crystal	space group	case	functional	remark	surface energy [J/m²]
Ca$_{4}$Zn$_{3}$Sn	R$\bar{3}$m	(10$\bar{1}$0) facet, d$_{slab}$ = 7.5 Å	HSE06	doubtful: it includes the strain energy of another functional's geometry	0.8
ZrTiGe	P$\bar{6}$2m	(10$\bar{1}$0) facet, d$_{slab}$ = 6.1 Å	PBEsol	-	2.4
Sn$_{3}$TeSe$_{3}$	P2$_{1}$/m	(100) facet, d$_{slab}$ = 8.8 Å	r²SCAN	-	0.1
Hf4MoPd	P4/mmm	(101) surface, 9.4 Å film	MACE-MPA-0 (machine-learned potential)	-	2.0
Sc$_{4}$FeZn$_{3}$	P4/mmm	(110) facet, d$_{slab}$ = 4.5 Å	r²SCAN	-	1.4
Ti$_{2}$Pd$_{3}$	Cmcm	(100) facet, d$_{slab}$ = 21.1 Å	HSE06	doubtful: it includes the strain energy of another functional's geometry	2.0
ordered GeSe$_{0.5}$Te$_{0.5}$	Cm	(010) facet, d$_{slab}$ = 6.1 Å	r²SCAN	-	0.4
Co3Pd	P63/mmc	(0001) surface, 8.2 Å film	MEAM (force field)	-	2.0